1. reaction Ru(CH2CHCHCH2)(PhEt)* → Ru(cyclo[C(CH2CH2)CHCHCHCHCH])(CH2CHCHCH2)* + H* on Ru(10-15) precovered with 5.9 CO per nm², 1.69 nm² cell, PhEt: ethylbenzene: harmonic transition-state theory on RPBE//rev-vdW-DF2 (remark: an adsorbed state may be short-lived; may be too fast, as any rise to the separated fragments isn't counted) log10 of the rate constant of the forward reaction in s⁻¹ at 200 °C -4.3, log10 of the rate constant of the forward reaction in s⁻¹ at 300 °C -1.5, log10 of the rate constant of the forward reaction in s⁻¹ at 400 °C 0.5
2. reaction Ir(MeCp)(cod)* → Ir(MeCp)* + cod* on Ir(211) precovered with 7.7 NH per nm², 1.82 nm² cell, cod: 1,5-cyclooctadiene: harmonic transition-state theory on optB88-vdW//rev-vdW-DF2 (remark: the same calculation in rev-vdW-DF2 missed its lab check on clean surfaces' barriers; DFT didn't follow the whole path; may be too fast, as any rise to the separated fragments isn't counted) log10 of the rate constant of the forward reaction in s⁻¹ at 200 °C -1.9, log10 of the rate constant of the forward reaction in s⁻¹ at 300 °C 0.8, log10 of the rate constant of the forward reaction in s⁻¹ at 400 °C 2.8, log10 γ (reaction probability per gas-phase collision with the surface, no blocking by the layer, 300 °C) -6.4
3. the reaction RuCp2* → Ru(Cp)* + (Cp)* on Al-terminated RuAl(100) precovered with 5.0 C2H5 per nm², 1.61 nm² cell: harmonic transition-state theory on rev-vdW-DF2 (remark: this method missed its lab check on clean surfaces' barriers; a lower path may have been missed; DFT didn't follow the whole path; may be too fast, as any rise to the separated fragments isn't counted) log10 of the rate constant of the forward reaction in s⁻¹ at 200 °C -20.2, log10 of the rate constant of the forward reaction in s⁻¹ at 300 °C -14.7, log10 of the rate constant of the forward reaction in s⁻¹ at 400 °C -10.7, log10 γ (reaction probability per gas-phase collision with the surface, no blocking by the layer, 300 °C) -27.4
4. reaction Ni(tmeda)Cl2* → Ni(tmeda)Cl* + Cl* on Ni/Si-terminated NiSi(111) precovered with 5.2 Cl per nm², 1.54 nm² cell, tmeda: tetramethylethylenediamine: harmonic transition-state theory on optB88-vdW//rev-vdW-DF2 (remark: the same calculation in rev-vdW-DF2 missed its lab check on clean surfaces' barriers; the layer rearranges into a higher form than its reference, and a lower one may exist; the search may have missed a lower arrangement of the layer; may be too fast, as any rise to the separated fragments isn't counted) log10 of the rate constant of the forward reaction in s⁻¹ at 200 °C 12.2, log10 of the rate constant of the forward reaction in s⁻¹ at 300 °C 12.3, log10 of the rate constant of the forward reaction in s⁻¹ at 400 °C 12.4
5. reaction Ta((CH3)3CN)* → Ta* + (CH3)3CN* on Al-terminated Al3Ta(110) precovered with 17.2 Al per nm², A = 1.4 nm²: harmonic transition-state theory on r2SCAN+rVV10//rev-vdW-DF2 (remark: the same calculation in rev-vdW-DF2 missed its lab check on clean surfaces' barriers; the surface itself rearranges; the layer rearranges into a higher form than its reference, and a lower one may exist; an adsorbed state may be short-lived; the barrier may be far too high, as the path may not begin at the reactant's lowest pose; a lower path, on which other bonds change too, may exist; only an estimate, as no saddle converged) log10 of the rate constant of the forward reaction in s⁻¹ at 200 °C -10.6, log10 of the rate constant of the forward reaction in s⁻¹ at 300 °C -6.4, log10 of the rate constant of the forward reaction in s⁻¹ at 400 °C -3.3
6. the reaction H2* + I* → HI* + H* on Al/Sc-terminated Al3Sc(111) precovered with 6.0 I per nm², 1.16 nm² cell: harmonic transition-state theory on rev-vdW-DF2 (remark: this method missed its lab check on clean surfaces' barriers; the barrier may be too high, as the path starts above the reactants' lowest state) base-10 logarithm of the per-site forward rate constant in s⁻¹ at 200 °C and unit coverages -1.6, base-10 logarithm of the per-site forward rate constant in s⁻¹ at 300 °C and unit coverages 0.3, base-10 logarithm of the per-site forward rate constant in s⁻¹ at 400 °C and unit coverages 1.6, log10 of the reverse rate coefficient in s⁻¹ per surface site at 300 °C, for unit coverages of the reacting species 8.4
7. reaction Ti(CH3CH(CH3)O)4* → Ti(CH3CH(CH3)O)3* + CH3CH(CH3)O* on Si-terminated C54-TiSi2(111): harmonic transition-state theory on r2SCAN+rVV10//rev-vdW-DF2 (remark: the same calculation in rev-vdW-DF2 missed its lab check on barriers) log10 of the rate constant of the forward reaction in s⁻¹ at 200 °C -2.8, log10 of the rate constant of the forward reaction in s⁻¹ at 300 °C -0.2, log10 of the rate constant of the forward reaction in s⁻¹ at 400 °C 1.7
8. *Si2H6 → *SiH3SiH2 + *H on Mo(110) predosed with iodine to 6.2 atoms nm⁻², A = 1.12 nm²: harmonic transition-state theory on RPBE//rev-vdW-DF2 (remark: it may split as it lands; the saddle is mainly another motion than the bond's breaking; may be too fast, as any rise to the separated fragments isn't counted; a reactant or product has no intact minimum; the reactant is unbound in this method, so this means little) log10 of the rate constant of the forward reaction in s⁻¹ at 200 °C 3.9, log10 of the rate constant of the forward reaction in s⁻¹ at 300 °C 5.1, log10 of the rate constant of the forward reaction in s⁻¹ at 400 °C 6.0
9. reaction HF* → F* + H* on Ru/Si-terminated CsCl-type RuSi(110) precovered with 14.4 F per nm², A = 0.97 nm²: harmonic transition-state theory on r2SCAN+rVV10//rev-vdW-DF2 (remark: the same calculation in rev-vdW-DF2 missed its lab check on clean surfaces' barriers; the surface itself rearranges; the layer rearranges into a lower form than its reference; an adsorbed state may be short-lived; the layer has a lower arrangement that the search missed; counts from the reactant's rearranged layer; the search may have missed a lower arrangement of the layer; may include a further rebuilding of the surface; the layer is metastable) log10 of the rate constant of the forward reaction in s⁻¹ at 200 °C -2.0, log10 of the rate constant of the forward reaction in s⁻¹ at 300 °C 0.6, log10 of the rate constant of the forward reaction in s⁻¹ at 400 °C 2.5
10. the reaction Rh(CH2CHCHCH2)(Cp)* → Rh(CH2CHCHCH)(Cp)* + H* on Rh(111) precovered with 12.7 H per nm², 1.57 nm² cell: harmonic transition-state theory on r2SCAN+rVV10//rev-vdW-DF2 (remark: the same calculation in rev-vdW-DF2 missed its lab check on clean surfaces' barriers; an adsorbate's ring lies on the surface, and has nearly left its metal; an adsorbed state may be short-lived; the slab's lower magnetic state isn't used; may be too fast, as any rise to the separated fragments isn't counted) log10 of the rate constant of the forward reaction in s⁻¹ at 200 °C 2.5, log10 of the rate constant of the forward reaction in s⁻¹ at 300 °C 4.3, log10 of the rate constant of the forward reaction in s⁻¹ at 400 °C 5.5
11. HCl* → Cl* + H* on Si-terminated CoSi2(111) with 9.9 Cl/nm² preadsorbed, A = 1.12 nm²: harmonic transition-state theory on rev-vdW-DF2 (remark: this method missed its lab check on clean surfaces' barriers; the surface itself rearranges; the layer rearranges into a lower form than its reference; the layer has a lower arrangement that the search missed; counts from the reactant's rearranged layer; may include a further rebuilding of the surface) log10 of the rate constant of the forward reaction in s⁻¹ at 200 °C 0.5, log10 of the rate constant of the forward reaction in s⁻¹ at 300 °C 2.3, log10 of the rate constant of the forward reaction in s⁻¹ at 400 °C 3.7
12. reaction Me-amd* → CH3NC(CH2)NCH3* + H* on Al/Cu-terminated θ-CuAl2(101), Me-amd: N,N'-dimethylacetamidinate: harmonic transition-state theory on optB88-vdW//rev-vdW-DF2 (remark: the same calculation in rev-vdW-DF2 missed its lab check on barriers) log10 of the rate constant of the forward reaction in s⁻¹ at 200 °C -0.2, log10 of the rate constant of the forward reaction in s⁻¹ at 300 °C 1.9, log10 of the rate constant of the forward reaction in s⁻¹ at 400 °C 3.5, log10 of the reverse rate coefficient in s⁻¹ per surface site at 300 °C, for unit coverages of the reacting species 5.9
13. reaction Hf(CpH)* → Hf* + CpH* on Hf/N-terminated HfN(100): harmonic transition-state theory on r2SCAN+rVV10//rev-vdW-DF2 (remark: the same calculation in rev-vdW-DF2 missed its lab check on barriers; DFT didn't follow the whole path) log10 of the rate constant of the forward reaction in s⁻¹ at 200 °C -13.4, log10 of the rate constant of the forward reaction in s⁻¹ at 300 °C -9.0, log10 of the rate constant of the forward reaction in s⁻¹ at 400 °C -5.9, log10 of the reverse rate coefficient in s⁻¹ per surface site at 300 °C, for unit coverages of the reacting species -1.4
14. elementary step Al(N(CH3)2)Br* → AlBr* + N(CH3)2* on Al-terminated D0_23 ZrAl3(110): harmonic transition-state theory on optB88-vdW//rev-vdW-DF2 (remark: the same calculation in rev-vdW-DF2 missed its lab check on barriers) log10 of the rate constant of the forward reaction in s⁻¹ at 200 °C 4.0, log10 of the rate constant of the forward reaction in s⁻¹ at 300 °C 5.7, log10 of the rate constant of the forward reaction in s⁻¹ at 400 °C 6.8, log10 of the reverse rate coefficient in s⁻¹ per surface site at 300 °C, for unit coverages of the reacting species 7.2
15. H transfer to the surface (SiH3N(CH3)2* → SiH2N(CH3)2* + H*) on the Si-terminated NbSi2(10-12) slab with a preadsorbed Br layer of 6.5 atoms nm⁻², A = 1.53 nm²: harmonic transition-state theory on rev-vdW-DF2 (remark: this method missed its lab check on clean surfaces' barriers; the surface itself rearranges; the layer rearranges into a higher form than its reference, and a lower one may exist; getting through the layer probably has a higher barrier; may be too fast, as any rise to the separated fragments isn't counted) log10 of the rate constant of the forward reaction in s⁻¹ at 200 °C 4.8, log10 of the rate constant of the forward reaction in s⁻¹ at 300 °C 5.5, log10 of the rate constant of the forward reaction in s⁻¹ at 400 °C 6.0, log10 γ (reaction probability per gas-phase collision with the surface, no blocking by the layer, 300 °C) -7.2
16. surface reaction AlH(CH3)2(ads) → Al(CH3)2(ads) + H(ads) on Al/Rh-terminated RhAl(110) initially covered with CH3 at 7.9 per nm², A = 1.01 nm²: harmonic transition-state theory on r2SCAN+rVV10//rev-vdW-DF2 (remark: the same calculation in rev-vdW-DF2 missed its lab check on clean surfaces' barriers; the surface itself rearranges; the layer rearranges into a higher form than its reference, and a lower one may exist) log10 of the rate constant of the forward reaction in s⁻¹ at 200 °C 10.2, log10 of the rate constant of the forward reaction in s⁻¹ at 300 °C 10.3, log10 of the rate constant of the forward reaction in s⁻¹ at 400 °C 10.3, log10 of the reverse rate coefficient in s⁻¹ per surface site at 300 °C, for unit coverages of the reacting species 4.5
17. decomposition of adsorbed Al(CH3CH(CH2)CH3)F2 to surface-bound Al(CH3CH(CH2)CH3)F and one F adatom on the Al-terminated (10-11) surface of Ni2Al3: harmonic transition-state theory on optB88-vdW//rev-vdW-DF2 (remark: the same calculation in rev-vdW-DF2 missed its lab check on barriers) log10 of the rate constant of the forward reaction in s⁻¹ at 200 °C 5.7, log10 of the rate constant of the forward reaction in s⁻¹ at 300 °C 7.0, log10 of the rate constant of the forward reaction in s⁻¹ at 400 °C 8.0, log10 of the reverse rate coefficient in s⁻¹ per surface site at 300 °C, for unit coverages of the reacting species 10.1, log10 of the reactive sticking probability at 300 °C 0.0
18. elementary step Al(CH3)Cl2* → Al(CH3)Cl* + Cl* on the Al/Cu-terminated η2-CuAl(001) surface, with cell axes ordered b < c < a: harmonic transition-state theory on optB88-vdW//rev-vdW-DF2 (remark: the same calculation in rev-vdW-DF2 missed its lab check on barriers) log10 of the rate constant of the forward reaction in s⁻¹ at 200 °C 8.7, log10 of the rate constant of the forward reaction in s⁻¹ at 300 °C 9.5, log10 of the rate constant of the forward reaction in s⁻¹ at 400 °C 10.0, log10 of the reverse rate coefficient in s⁻¹ per surface site at 300 °C, for unit coverages of the reacting species 10.2, log10 of the reactive sticking probability at 300 °C 0.0
19. reaction Pt(CH3)2(cod)* + H* → Pt(CH3)(cod)* + CH4* on Pt(111), cod: 1,5-cyclooctadiene: harmonic transition-state theory on rev-vdW-DF2 (remark: this method missed its lab check on barriers) base-10 logarithm of the per-site forward rate constant in s⁻¹ at 200 °C and unit coverages 4.4, base-10 logarithm of the per-site forward rate constant in s⁻¹ at 300 °C and unit coverages 6.0, base-10 logarithm of the per-site forward rate constant in s⁻¹ at 400 °C and unit coverages 7.1, log10 of the reverse rate coefficient in s⁻¹ per surface site at 300 °C, for unit coverages of the reacting species -0.3
20. reaction Mo(cyclo[CCHCHCHCH])* → Mo* + cyclo[CCHCHCHCH]* on Mo/Si-terminated tetragonal MoSi2(110): harmonic transition-state theory on rev-vdW-DF2 (remark: this method missed its lab check on barriers; DFT didn't follow the whole path) log10 of the rate constant of the forward reaction in s⁻¹ at 200 °C -7.9, log10 of the rate constant of the forward reaction in s⁻¹ at 300 °C -4.4, log10 of the rate constant of the forward reaction in s⁻¹ at 400 °C -1.9, log10 of the reverse rate coefficient in s⁻¹ per surface site at 300 °C, for unit coverages of the reacting species 8.0
21. the reaction CoCp2* → Co(Cp)* + (Cp)* on Co/Si-terminated CoSi(100): harmonic transition-state theory on r2SCAN+rVV10//rev-vdW-DF2 (remark: the same calculation in rev-vdW-DF2 missed its lab check on barriers; the energy of spin polarization is rev-vdW-DF2's; may be off by tenths of an eV, from the treatment of spin; may be too high, as its change with spin is borrowed; the path may rise further; only an estimate, as no saddle converged; the slab's lower magnetic state isn't used) log10 of the rate constant of the forward reaction in s⁻¹ at 200 °C -1.3, log10 of the rate constant of the forward reaction in s⁻¹ at 300 °C 1.2, log10 of the rate constant of the forward reaction in s⁻¹ at 400 °C 3.0, log10 of the reverse rate coefficient in s⁻¹ per surface site at 300 °C, for unit coverages of the reacting species -16.0
22. the reaction ZnI* + H* → Zn* + HI* on Cu(111): harmonic transition-state theory on rev-vdW-DF2 (remark: this method missed its lab check on barriers; an adsorbate has partly split; only an estimate, as no saddle converged) base-10 logarithm of the per-site forward rate constant in s⁻¹ at 200 °C and unit coverages -2.2, base-10 logarithm of the per-site forward rate constant in s⁻¹ at 300 °C and unit coverages 0.7, base-10 logarithm of the per-site forward rate constant in s⁻¹ at 400 °C and unit coverages 2.8
23. surface decomposition of CH3* to CH2* + H* on the Si termination of Mo5Si3(110): harmonic transition-state theory on RPBE//rev-vdW-DF2 (remark: the barrier may be too low, as DFT didn't follow the whole path) log10 of the rate constant of the forward reaction in s⁻¹ at 200 °C 4.3, log10 of the rate constant of the forward reaction in s⁻¹ at 300 °C 5.9, log10 of the rate constant of the forward reaction in s⁻¹ at 400 °C 6.9, log10 of the reverse rate coefficient in s⁻¹ per surface site at 300 °C, for unit coverages of the reacting species 4.6
24. the reaction SiH3CH3* → SiH2CH3* + H* on Si-terminated IrSi(011) (axes b < a < c) precovered with 8.9 CH3 per nm², 1.57 nm² cell: harmonic transition-state theory on optB88-vdW//rev-vdW-DF2 (remark: the same calculation in rev-vdW-DF2 missed its lab check on clean surfaces' barriers; the layer rearranges into a lower form than its reference; the layer has a lower arrangement that the search missed; counts from the reactant's rearranged layer; the top may be too high, as its layer is in a higher form than the reactant's) log10 of the rate constant of the forward reaction in s⁻¹ at 200 °C -12.8, log10 of the rate constant of the forward reaction in s⁻¹ at 300 °C -8.7, log10 of the rate constant of the forward reaction in s⁻¹ at 400 °C -5.8